First-principles data

At the PBE+D3(BJ) level, WReS<sub>3</sub>Te (P3m1, no. 156) (remark: without LO-TO splitting) shows an ω<sub>max</sub>(Γ) of 425 cm⁻¹.

At the GGA-PBE level, PdNiSi<sub>2</sub> (Pmn2<sub>1</sub>, no. 31) shows a near-Fermi-level density of states (DOS, window half-width ≈ 0.2 eV) of 0.266 states/eV per atom.

At the MACE-MPA-0 (machine-learned potential) level, PbRu<sub>2</sub>NbO<sub>6</sub> (P4/mmm, no. 123) shows a V/N of 12.1 Å3/atom.

At the r²SCAN+rVV10 level, FePS3 (C2/m) (+2.25% biaxial strain in the (001) plane) shows a magnetization M of 0.80 μB/atom.